Computed values

Q: What does HSE06 give for a $\mathrm{H_{i}}$-$\mathrm{Ca_{Y}}$ pair in C-type Y$_{2}$O$_{3}$ (charge -1, spin 1/2, on the Y site with 6 O at a mean 2.28 Å, about C1 symmetry, nucleus: O with 4 Y at 2.24 to 2.34 Å and 1 H at 2.54 Å, 2.54 Å from the atom with the most spin, mean of 2 alike) (remark: this charge is never the stable one)?
A: The l = 1 component of the spin population in the atom's PAW sphere is 0.034 electrons.

Task: estimate the TASK on r2SCAN+rVV10 geometries result for a shorted capacitor of polar (Pca21) Hf0.5Zr0.5O2 (001) between Al(110) electrodes (8 cation planes thick, ordered alloy, fcc Al strained to fit the film, abrupt single-domain model, polarization counted from cubic fluorite) (remark: not checked against measurements; the electrode is strained by up to 6.9%; an electrode reconstructed).
Answer: E$_{z}$ in the film (+z along the out-of-plane polarization) 2.5 MV/cm

Task: estimate the r2SCAN + T-matrix and Boltzmann transport result for interstitial P in α-Al2O3 [R-3c] (charge -1, no free-carrier scattering, averaged over directions) (remark: this method missed its lab check on dopants that give free carriers; the defect's scattering is probably a little low).
Answer: phonon thermal conductivity at 300 K and a defect density of 1 × 10¹⁷ cm⁻³ 39.5 W/m·K, lattice component of the thermal conductivity at 300 K with 1 × 10¹⁸ defects per cm³ 39.2 W/m·K, lattice thermal conductivity (LTC) with 1 × 10^19 defects/cm^3 at T = 300 K 36.4 W/m·K, 300 K lattice thermal conductivity at a defect density of 1E20 cm-3 24.6 W/m·K and phonon heat conductivity for 1 × 10²¹ defects per cubic centimeter at 300 K 10.8 W/m·K

Q: What does PBEsol give for the band of the umbrella of SiH3 bonded to Si (one mode per cell) at the reacting site after the step SiH3CH3(g) → SiH3* + CH3* (at the two atoms of one dimer (bare Si and bare Si)) on Si (001) (2×1 phase, H-capped elsewhere) (2.4 nm² cell) (remark: not checked against measurements; the product may have lower forms; rough, from few k-points)?
A: The IR intensity per cell summed over both in-plane directions is 130 km/mol.

Task: estimate the HSE06 result for Be on Si's site next to interstitial O in 4H-SiC [P63mc] (4H polytype, charge -1, spin 1/2, on the quasi-cubic site of Si, about Cs symmetry, nucleus: Be with 1 O at 1.78 Å and 3 C at 1.82 to 1.92 Å, part of the defect, 2.47 Å from the atom with the most spin).
Answer: isotropic ⁹Be HFCC a$_{iso}$ -1.21 MHz, axial component b of the beryllium-9 hyperfine tensor (A∥ = A$_{iso}$ + 2b) -0.63 MHz, ⁹Be nuclear quadrupolar coupling constant C$_{Q}$ 1.39 MHz, η$_{Q}$ 0.52, Voronoi spin population of the atom 0.004 electrons and atomic s spin population ρ$_{s}$ (PAW sphere) 0.001 electrons

Task: estimate the ωB97M-V/SMD//B3LYP-D4 result for the fifth transition state in the aqueous cleavage of the Si-Si bond of SiH(NH2)2-SiH3 (a cluster model of silicon-rich nitride) by water (3 further explicit waters, in pure water, associative path; at this point: H transfer).
Answer: IAO-derived charge of the silicon center 1.57 e and leaving Si atom charge (IAO) -0.03 e

Task: estimate the r2SCAN with a full core hole result for the mean spectrum of 64 random O atoms in low-density amorphous structure of InGaZnO$_{4}$ at 5.24 grams per cubic centimetre (defect-free, 1 eV broadening, energy scale calibrated to ZnO's measured peak) (remark: such values missed their lab check; a learned potential made the glass).
Answer: E$_{onset}$ (O K-edge, σ = 0.25 Mb) 532.01 eV, intensity-weighted mean energy of the O K-edge absorption (528–548 eV) 538.52 eV and energy of the sole O K-edge XANES peak 534.4 eV

Task: estimate the r2SCAN ΔSCF result for a Ga atom (neighbours O at 1.86, 1.91, 2.06 and 2.12 Å; H at 1.58 Å; nearest metal Ga at 3.17 Å; 1.58 Å from the defect) at an O vacancy holding one H (charge -1; as H on metal; the missing O was bonded to 3 Ga; nearest metals Ga at 1.6 Å, Ga at 1.8 Å, Ga at 2.5 Å, Ga at 3.4 Å and Ga at 3.6 Å) in amorphous In-Ga oxide (In:Ga = 1:5) (remark: not checked against measurements; a learned potential made the glass; metals trap two of the electrons, and in HSE06 such forms are almost never as stable as charge +1; without the cell's charged background, about 0.2 eV higher per unit of positive charge).
Answer: XPS chemical shift ΔE$_{b}$ of the Ga 2p level relative to its mean in the defect-free film 0.08 eV

Q: What does RPBE on r2SCAN geometries give for Ta diffusion by exchange with a vacancy in hexagonal VN [P$\bar{6}$m2, hexagonal] (on V's site, paired with a vacancy of V) (remark: the same calculation in r2SCAN missed its lab check)?
A: The activation energy of diffusion at a fixed vacancy concentration is 2.47 eV.

Task: estimate the DD-PBE0 on HSE06 geometries result for a $\mathrm{F_{i}}$-$\mathrm{Cd_{Ga}}$ pair in wurtzite GaN [P6$_{3}$mc, hexagonal] (charge -1, spin 1/2, about C1 symmetry, nucleus: Ga with 4 N at 1.96 to 2.02 Å and 1 F at 1.99 Å, 2.02 Å from the atom with the most spin).
Answer: ⁶⁹Ga quadrupole coupling constant 17.6 MHz and Voronoi spin population of the atom -0.004 electrons

Q: What does PBEsol ΔSCF on r2SCAN+rVV10 geometries give for a C atom (bonded to H and 2 C, and to Ti of the surface; one of 2 alike) of intact adsorbed CoCp(CO)2 on bare (100) face of TiN (coverage 0.86 per nm²) (remark: not checked against measurements; partly dissociated, with a bond stretched by over 18%)?
A: The core-level C 1s binding-energy shift (relative to C bonded to H, 2 C and Co in gaseous CoCp(CO)2, after adding the adsorbate-free surface's work function) is -3.76 eV.

Q: What does RPBE on r2SCAN geometries give for W diffusion by exchange with a vacancy in cubic Mo$_{3}$Al [Pm$\bar{3}$n, cubic] (on Mo's site, paired with a vacancy of Mo) (remark: not checked against measurements)?
A: The solute–vacancy binding energy (positive = attractive) is 0.01 eV.

Task: estimate the LAK on r2SCAN geometries result for lead-doped 3C-SiC (F-43m) with [Pb_C] = 7.6×10²⁰ cm⁻³ (1.56% of that sublattice) (periodic array of neutral dopants, at the undoped r2SCAN lattice, no spin-orbit coupling) (remark: not checked against measurements).
Answer: doping-induced shift of the lowest sublevel of the split valence band edge -0.128 eV, spectral weight of the lowest VBM-derived level 85 %, doping shift ΔE$_{v}$ of the second-lowest-energy component of the split VB edge 1.298 eV and spectral weight in the next-to-lowest level arising from valence band edge splitting 11 %

Q: What does r2SCAN ΔSCF on HSE06 geometries give for a Si atom (bonded to 1 H at 1.45 Å and 3 O at 1.61 to 1.71 Å; bonded to the added H; 1.2 Å into the amorphous SiO2 from the SiO2/Hf0.5Zr0.5O2 interface nearest the channel's lower face) at interstitial H (charge -1; 2.2 Å into the amorphous SiO2 from the SiO2/Hf0.5Zr0.5O2 interface nearest the channel's lower face) in a stack of Hf$_{0.5}$Zr$_{0.5}$O$_{2}$/SiO$_{2}$ on a (001)-oriented silicon substrate (remark: atoms' shifts narrowly missed their lab check; one small model of the interface; the frozen core made Si's shifts 12% too large in test molecules)?
A: The defect-induced shift in the Si 2p binding energy of the same atom is -1.12 eV.

Q: What does LDA give for perovskite SrHfO3 with 1 W for Hf and 1 Sr vacancy in 8 formula units (lowest arrangement found, stress-free, space group P1, pseudocubic axes a ≤ b ≤ c) (remark: not checked against measurements; the cell is polar, so this may be a frozen ferroelectric's response; includes local shifts around the defects)?
A: The point-charge polarization with formal ionic charges is 6.2 μC cm⁻².

Task: estimate the r2SCAN molecular dynamics result for a struck O lattice atom in SiO$_{2}$ (α-quartz structure, bonded to 2 Si, 180-atom cell at 0 K, kicked about 3° off [10-10], 28° from pointing at a bonded neighbour, on a line that passes 0.8 Å from the Si atom 1.4 Å ahead, one trajectory after a recoil of 35.7 eV).
Answer: potential energy relative to the perfect crystal at 313.4 fs 12.81 eV

Task: estimate the harmonic transition-state theory on rev-vdW-DF2 result for Al(CH3)3* + RuF5* → Al(CH3)3F* + RuF4* on RuAl(110) (Al/Ru termination) (remark: this method missed its lab check on barriers; only an estimate, as no saddle converged).
Answer: log10 of the forward rate constant in s⁻¹ at 200 °C, per site at unit coverages 3.0, log10 of the forward rate constant in s⁻¹ at 300 °C, per site at unit coverages 4.5 and log10 of the forward rate constant in s⁻¹ at 400 °C, per site at unit coverages 5.6

Q: What does HISS give for an As vacancy near the interface of Al2O3 on In0.5Ga0.5As(110) (9.1 Å into the In0.5Ga0.5As from interface 2, the lower (110) face of In0.5Ga0.5As against Al2O3, at a site bonded to 2 Ga + 2 In) (remark: one site in one model; one charge is only metastable; the same calculation in HSE06 missed its lab check)?
A: The thermodynamic charge transition level ε(+3/+1) referenced to the In$_{0.5}$Ga$_{0.5}$As valence band maximum is -0.11 eV, the thermodynamic charge transition level ε(+2/+1) referenced to the In$_{0.5}$Ga$_{0.5}$As valence band maximum is -0.40 eV, the thermodynamic charge transition level ε(+1/0) referenced to the In$_{0.5}$Ga$_{0.5}$As valence band maximum is 0.99 eV, the thermodynamic charge transition level ε(+1/-1) referenced to the In$_{0.5}$Ga$_{0.5}$As valence band maximum is 0.95 eV, the thermodynamic charge transition level ε(0/-1) referenced to the In$_{0.5}$Ga$_{0.5}$As valence band maximum is 0.90 eV and the thermodynamic charge transition level ε(-1/-2) referenced to the In$_{0.5}$Ga$_{0.5}$As valence band maximum is 1.32 eV.

Task: estimate the RPBE on r2SCAN geometries result for Sc migration by the interstitial mechanism in Ta4N5 [I4/m] (remark: not checked against measurements; a lower path may be missing).
Answer: energy barrier for migration parallel to [001] 4.91 eV, upper bound on the 3D migration barrier 5.08 eV and solution energy at the highest saddle point, relative to bulk Sc 3.74 eV

Q: What does LAK on r2SCAN geometries give for a Ga atom (bonded to 4 O; 3.63 Å from the defect) at an O vacancy (charge 0; the missing O was bonded to 3 Ga; nearest metals Ga at 1.5 Å, Ga at 1.7 Å, Ga at 2.5 Å, Ga at 3.3 Å and Ga at 3.5 Å) in amorphous InGaZnO_x (In/Ga/Zn molar ratio 1/4/1) (remark: such values missed their lab check; a learned potential made the glass)?
A: The C_Q(⁷¹Ga) is 11.2 MHz.

Q: What does r2SCAN give for an Ir atom dissolved interstitially in amorphous ZrO$_{2}$ (charge +3, mean over cells' lowest sites) (remark: a learned potential made the glass)?
A: The Bader charge on the Ir atom is 1.39 e and the N↑ − N↓ is 0.0 μB.

Q: What does PBEsol on HSE06 geometries give for a $\mathrm{Cu_{i}}$-$\mathrm{Ba_{Hf}}$ pair in m-HfO$_{2}$ (charge +1, spin 1, about C1 symmetry)?
A: The net spin magnetization summed over all Ba sites is 0.03 electrons, the net spin magnetization summed over all Cu sites is 0.50 electrons, the net spin magnetization summed over all Hf sites is -0.01 electrons and the net spin magnetization summed over all O sites is 1.48 electrons.

Q: What does transition-state theory with Eckart tunneling on PBE0-D3(BJ)//ωB97X-D3(BJ) (ωB97X-V for some structures) give for the gas-phase silylation Ni(tmeda)Cl2 + SiH2Cl2 → Ni(SiHCl2)(tmeda)Cl + HCl (tmeda: tetramethylethylenediamine) (remark: not checked against measurements; needs a change of spin, so may be far slower)?
A: The log10 of the high-pressure-limit rate constant (cm³ molecule⁻¹ s⁻¹) for the triplet pathway at 100 °C is -30.8, the log10 of the high-pressure-limit rate constant (cm³ molecule⁻¹ s⁻¹) for the triplet pathway at 200 °C is -27.5, the log10 of the high-pressure-limit rate constant (cm³ molecule⁻¹ s⁻¹) for the triplet pathway at 300 °C is -25.4 and the log10 of the high-pressure-limit rate constant (cm³ molecule⁻¹ s⁻¹) for the triplet pathway at 400 °C is -23.9.

Q: What does r2SCAN+rVV10 give for a C atom (in C10H31N5Ta, which has no bond to the surface; bonded to 3 H and N; one of 10 alike) of reacted Ta(NMe2)5 (turned into C10H31N5Ta (with H from the slab, with no bond to the surface)) on (0001) surface of β-Si$_{3}$N$_{4}$ with OH and NH coverages of 6.0 and 6.0 nm⁻² (coverage 0.67 per nm²) (remark: the surface is metastable, as it has a lower form; other products may be lower)?
A: The distance from C to its nearest bonded H neighbour is 1.09 Å, the longest C–H bond is 1.10 Å, the bond length d(C-N) is 1.45 Å and the Δz above the uppermost heavy atom of the adsorbate-free surface is 5.1 Å.

Task: estimate the r2SCAN-D4/SMD//B3LYP-D4 with no outer waters result for the aqueous conversion of [Pd(SO4)(OH)(H2O)2]⁻ (square planar, singlet, ligand bound by 1 sulfuryl O) to [Pd(SO4)(OH)(H2O)]⁻ (square planar, singlet, ligand bound by 2 sulfuryl O) (balanced by liquid water; ligand, in any protonation state: sulfate) (remark: not checked against measurements).
Answer: Gibbs energy change under standard-state conditions at 25 °C 3.2 kJ/mol

Q: What does HSE06 on r2SCAN+rVV10 geometries give for monoclinic P21/c Hf$_{0.5}$Zr$_{0.5}$O$_{2}$ with 3.12% anion-site N doping and 1.56% of O sites vacant for charge compensation (clamped to the polar phase's (111) plane at -2% biaxial strain, in its own lowest orientation, one quasi-random Hf16Zr16O61N2 cell) (remark: not checked against measurements; the monoclinic phase is strongly distorted)?
A: The theoretical E$_{gap}$ (counting any defect levels) is 4.83 eV.

Q: What does G0W0@ωB97X-D3(BJ)//ωB97X-D3(BJ) give for gaseous PH2I (name: iodophosphine) (remark: not checked against measurements)?
A: The ionisation energy of occupied level 7, counted from the highest, degenerate levels grouped is 22.4 eV.

Q: What does r2SCAN give for an O atom (bonded to 3 Ga; 3.74 Å from the defect) at an O vacancy with one H 3.0 Å away (charge -1; as H on metal; the missing O was bonded to 3 Ga; the metals nearest to the vacant site are Ga at 1.5 Å, Ga at 1.8 Å, Ga at 2.3 Å, Ga at 3.2 Å and Ga at 3.5 Å) in a-Ga$_{2}$O$_{3}$ (remark: not checked against measurements; a learned potential made the glass; metals trap two of the electrons; without the cell's charged background, about 0.2 eV higher per unit of positive charge; with the core hole its sign may differ)?
A: The O 1s XPS binding energy shift (initial-state approximation) referenced to the mean of all O sites in the defect-free film is 0.32 eV and the ΔE$_{B}$(O 1s, initial state) with respect to the same site in the defect-free cell is -0.16 eV.

Task: estimate the DD-PBE0 on HSE06 geometries result for Os on Zr's site in monoclinic ZrO2 [P21/c] (charge -3, spin 1/2, about C1 symmetry, nucleus: O with 1 Os at 2.08 Å and 3 Zr at 2.11 to 2.23 Å, 2.08 Å from the atom with the most spin) (remark: this charge is never the stable one).
Answer: isotropic hyperfine parameter a for ¹⁷O 0.10 MHz, ¹⁷O dipolar hyperfine coupling T (A∥ = a$_{iso}$ + 2T) -3.03 MHz, oxygen-17 quadrupole coupling constant (QCC) -3.13 MHz and Voronoi spin population of the atom 0.011 electrons

Q: What does PBEsol on HSE06 geometries give for Co on Si's site in zinc-blende SiGe [F-43m] (an ordered alloy, charge -2, spin 3/2, about Td symmetry, nucleus: Co with 4 Ge at 2.36 Å, part of the defect and with the most spin) (remark: transition-metal guests' couplings missed their lab check; the orbital term is left out, and may be large)?
A: The ⁵⁹Co Fermi contact coupling constant is -30.6 MHz and the b(⁵⁹Co) (defined by A$_{∥}$ = a + 2b) is 0.00 MHz.

Task: estimate the HSE06 ΔSCF on r2SCAN geometries result for a vacancy of S next to a vacancy of S in zinc-blende ZnS [F-43m] (charge +2, atom: Zn with 2 S at 2.41 to 2.50 Å and 2 Zn at 2.69 to 2.75 Å, part of the defect) (remark: such values missed their lab check, which had only other elements).
Answer: ΔBE(Zn 2p) vs. defect-free bulk 1.05 eV

Task: estimate the r2SCAN on PBEsol geometries result for randomly distributed Cu_Ni substitutional defects in cubic NiAl [Pm$\bar{3}$m, cubic] (6.1 per 100 lattice sites, or 12% of the Ni sites).
Answer: DOS at E$_{F}$ 0.34 states/(eV atom)